First-principles data

## Σ3 (11-1)/(-1-15)[1-10] asymmetric tilt grain boundary in fcc Cu, T = 0 K, tension along the boundary normal with fixed in-plane cell, 39-site bicrystal 2.5 Å wide at its narrowest, 14 Å boundary separation, cutoff 450 eV, ε referenced to the clean bicrystal's length
r2SCAN results
Cu–Cu separation of the most stretched neighbour pair at the critical strain (peak stress): 4.15 angstrom
radius of the largest empty sphere at the stress maximum, to the nearest atomic centre: 2.2 angstrom
peak sideways sliding between neighbouring atoms at σ$_{max}$: 0.6 angstrom